At the r²SCAN+rVV10 shifted to the HSE06 gap level, monoclinic TeAt3 in C2/m, no. 12 shows an absorption coefficient at 589 nm from direct transitions of 34 per μm.

According to DFT-r2SCAN, UNiSi in Pnma has a ΔE_f of -0.55 eV/atom.

According to DFT-r2SCAN, Sr2ZnWO6 in P21/c has an rms displacement of W along c at 298 K of 0.059 angstrom.

At the DFT-r2SCAN level, cubic Lu3Os4Si13 in Pm-3n, no. 223 shows a V_zz at the Os nucleus of -3.06 ×10²¹ V/m² and a η of the EFG at Os of 0.00.

At the r²SCAN+rVV10 level, a neutral In vacancy in zinc-blende InAs in F-43m (In-rich) (remark: ends as As on In's site beside a vacancy of As) shows a ΔE_f of 3.24 eV.

At the r²SCAN+rVV10 shifted to the HSE06 gap level, monoclinic Pr2OCl3 in C2/m, no. 12 (remark: 4f levels left out) shows an absorption coefficient at 589 nm from direct transitions of 14 per μm.

According to DFT-r2SCAN, tetragonal strontium thiogallate in I422, no. 97 has a one-dimensional rms displacement of Sr atoms at 0 K of 0.048 angstrom, a one-dimensional rms displacement of Ga atoms at 0 K of 0.044 angstrom and a one-dimensional rms displacement of S atoms at 0 K of 0.054 angstrom.

According to DFT-r2SCAN, amorphous Fe56B26Hf9Zr9 (remark: a learned potential made the glass; the density missed its lab check) has a mean coordination by solid-angle shells of 11.670 and a mean bond length by solid-angle shells of 2.551 Å.

At the HSE06 + spin-orbit coupling level, holes in Mg4B6O12S in I-43m shows a thermopower at 300 K for a doping level of 1e+18 cm⁻³ of 707 uV/K, a thermopower at 300 K for a doping level of 1e+19 cm⁻³ of 510 uV/K, a thermopower at 300 K for a doping level of 1e+20 cm⁻³ of 315 uV/K and a thermopower at 300 K for a doping level of 1e+21 cm⁻³ of 145 uV/K.

According to DFT-r2SCAN, orthorhombic Mg5TiIn2 in Amm2, no. 38 has a Curie–Weiss temperature of -390 K.

According to r²SCAN+rVV10, AlGaAs2(001) [P-4m2] [zincblende (100)] covered by MgSiAs2(001) [I-42d], coincidence cell 3 (remark: not checked against measurements) has a valence band step from AlGaAs2 to MgSiAs2 of -0.09 eV and a conduction band step from AlGaAs2 to MgSiAs2 of -0.01 eV.

According to r²SCAN with HSE06 band edges, sulfur at the oxygen position in Rh2O3(II)-type indium(III) oxide (site 8d at 0.15 0.39 0.4, in the growth that favours it most) (remark: further charges may be stable) has an E_f(q = +1, E_F = E_VBM) of 0.39 eV.

According to r²SCAN with HSE06 band edges, chlorine at the oxygen position in monoclinic Hg2(AsO4)F in C2/c, no. 15 (site 8f at 0.14 0.3 0.36, in equilibrium with the phases into which the crystal would decompose) has an E_f(q = +1, E_F = E_VBM) of -0.21 eV.

At the DFT-r2SCAN level, tetragonal SrMnIrSi2 in I-4m2, no. 119 shows a V_zz at the Ir nucleus of 1.61 ×10²¹ V/m², a η of the EFG at Ir of 0.00, an abs(C_Q) for Ir of 31.9 MHz and a highest ν_NQR(Ir) of 15.9 MHz.

According to r²SCAN+U, orthorhombic Sr3Cr2O7 in Cmce, no. 64 has a calculated direct band gap of 0.75 eV.

According to r²SCAN+rVV10 with HSE06 band edges, Al2O3(0001) [R-3c] covered by TlBiS2(0001) [R-3m] (remark: this method missed its lab check) has a conduction band step from Al2O3 to TlBiS2 of -4.71 eV.